Simulation summary

| Formula | Space group | Case | Functional | Result |
|---|---|---|---|---|
| hexagonal MgLuZn | P-62m, No. 189 | on the lattice of MgLaZn | r²SCAN | lowest optical phonon frequency at Γ (imaginary shown as negative) 59.81 cm^-1 |
| Ca2CuZnO4 | P4/mmm | - | r²SCAN | lowest optical phonon frequency at Γ (imaginary shown as negative) -104.8 cm^-1 |
| trigonal LaAl2Si2 | P-3m1, No. 164 | +3% biaxial strain in the (0001) plane | PBEsol | lowest optical phonon frequency at Γ (imaginary shown as negative) 126.7 cm^-1 |
| hexagonal Mn2Ge | P6_3/mmc, No. 194 | -0.5% biaxial strain in the (0001) plane | SevenNet-0 (machine-learned potential) | lowest optical phonon frequency at Γ (imaginary shown as negative) -109.0 cm^-1 |
| brownmillerite Sr2In2O5 | - | +0.8% uniaxial strain along [100] | PBEsol | lowest optical phonon frequency at Γ (imaginary shown as negative) 58.72 cm^-1 |
| orthorhombic B5N3PAs | Imm2, No. 44 | at 4 GPa | PBEsol | lowest optical phonon frequency at Γ (imaginary shown as negative) 151.6 cm^-1; direction-averaged lattice contribution to the thermal conductivity at room temperature 103.3 W m⁻¹ K⁻¹; isotropic average of the lattice thermal conductivity tensor at room temperature in the absence of isotopic disorder 109.1 W m⁻¹ K⁻¹ |
| orthorhombic Ti4Co3Cu | Pmmm, No. 47 | +1.5% shear strain between [100] and [010] | PET-OMat-S (machine-learned potential) | lowest optical phonon frequency at Γ (imaginary shown as negative) -27.96 cm^-1 |
| trigonal AuSnSb | P3m1, No. 156 | - | SevenNet-l3i5 (machine-learned potential) | lowest optical phonon frequency at Γ (imaginary shown as negative) 56.11 cm^-1 |